{"formula": "LiLuO₂", "sg": "P3m1", "xc": "PBE0", "calculated least direct gap [eV]": 6.57, "density [g/cm³]": 7.10}
{"formula": "CuBe₂Cr₃O₁₂", "sg": "C2", "xc": "GGA-PBE", "density [g/cm³]": 2.67, "energy above competing phases [meV/atom]": 19, "cohesive energy [eV/atom]": 5.18, "states at Fermi level [per eV per atom]": 0.12}
{"formula": "Ag₄PbHgO₄", "sg": "C2", "xc": "r²SCAN+rVV10", "formation energy [eV/atom]": -0.42}
{"formula": "SrCr₂O₄", "sg": "Fd3̄m", "xc": "r²SCAN+U", "largest atomic moment [μB]": 2.52, "magnetisation [T]": 0.80, "lead of parallel spins over the best other order [meV per magnetic atom]": 6}
{"formula": "Li5GaO4", "sg": "P-4m2", "xc": "HSE", "calculated band gap [eV]": 5.85}
{"formula": "Cs₂BeP₂", "sg": "Cmc2₁", "xc": "r²SCAN", "formation energy [eV/atom]": -0.53}
{"formula": "Al3B2P3O12(PO4)2", "sg": "I-4", "xc": "r²SCAN", "net magnetic moment [μB/atom]": 0.00}
{"formula": "spinel cadmium dichromium tetraoxide", "sg": "Fd3̄m", "xc": "r²SCAN+rVV10", "net magnetic moment [μB/atom]": 0.00}